NbSiAs (P4/nmm) was studied in AM05, where its mean density of states in a window of roughly ±0.4 eV centred on EF equals 0.244 states/eV per atom.